Computed values

crystal & symmetry & functional & result \\
\hline
U3Np2PuN6 & C2/m & r²SCAN & shortest U–N distance 2.39 angstrom; shortest Np–N distance 2.49 angstrom; shortest Pu–N distance 2.52 angstrom \\
Sr2PdAl2 & C2/c & r²SCAN & modulus of rigidity (G) 20.9 GPa; elastic modulus 53.8 GPa; Poisson ratio 0.29; calculated density 4.11 g/cm3; B 41.2 GPa; universal anisotropy index (5G_V/GR + KV/KR − 6) 1.2 \\